Al₂SnO₅ (No. 63), Sb_Sn defect, substituted fraction x = 1/6 by r²SCAN => theoretical widest band gap in the vicinity of the Fermi level 2.852 eV, theoretical energy gap between occupied and unoccupied states 0.212 eV
BaSr₃Rh₂H₁₀ (No. 25) by PET-OMat-S (machine-learned potential) => enthalpy of formation -0.56 eV per atom
Sr₅AgZn₄ (No. 123) by PBEsol => lowest ω_opt(Γ) (< 0 if imaginary) 37.09 cm⁻¹
RbLiCd3O4 (Cm) by r²SCAN => theoretical widest band gap in the vicinity of the Fermi level 1.215 eV, theoretical energy gap between occupied and unoccupied states 1.215 eV
NaInTiF₆ (No. 149), Cl_F defect, substituted fraction x = 1/18 by vdW-DF3-opt2 (remark: doubtful: it includes the strain energy of another functional's geometry) => substitutional energy 2.21 eV
B-Nb2O5 (C2/c), Y substituting for Nb, 1 in 8 by PBEsol+SOC => net spin magnetic moment per cell 2 Bohr magnetons, largest single-site spin moment (m_max) 0.546 Bohr magnetons, highest atom-resolved orbital moment m_L in absolute value 0.004 Bohr magnetons
Ti₃Ni₃Ge₂Si (No. 189), V_Ge⁰ defect, supercell of 27 atoms by PBEsol => average DOS within approximately ±0.4 eV of the Fermi level 0.848 states/eV per atom
CsRbAuCl (R3m), (11-20) surface, 12.0 Å film by r²SCAN+D3(BJ) => ionization energy 4.69 eV
Hg3Zn3SeTe5 (Pm) by r²SCAN0 => theoretical widest band gap in the vicinity of the Fermi level 1.507 eV, theoretical energy gap between occupied and unoccupied states 1.507 eV
VNbCSn (No. 164) by mBEEF => average DOS within approximately ±0.4 eV of the Fermi level 0.596 states/eV per atom
HfWSi, (100)-oriented slab, ≈10 Å thick, Hf → Ta substitution at the outermost Hf sites by PBEsol => mean nearest-neighbour (NN) spacing 2.545 Å, thickness between the outermost atoms 8.942 Å, shortest interatomic distance between a substituted site and the remainder of the film 2.558 Å
Cd₂Zn₂S₃Se (No. 3), P_Se defect, substituted fraction x = 1/4 by r²SCAN => theoretical widest band gap in the vicinity of the Fermi level 1.660 eV, theoretical energy gap between occupied and unoccupied states 0.000 eV
hexagonal WSi₂ (No. 180), Be_Si defect, substituted fraction x = 1/18 by r²SCAN => substitutional energy -0.55 eV
Al₆PAs₃Sb₂ (No. 6), Liᵢ⁰ defect, supercell size: 24 atoms, reference: pure elements by PET-OMat-S (machine-learned potential) => formation energy -0.19 eV
In₃Al₂P₅ (No. 8), (010) face, film thickness 4.0 Å by HSE06 => conduction band minimum below the vacuum level 3.41 eV
KBaHgSb (No. 216), V_Ba⁰ defect, supercell size: 32 atoms, reference: pure elements by PBEsol+D3(BJ) (remark: doubtful: it includes the strain energy of another functional's geometry) => formation energy 3.81 eV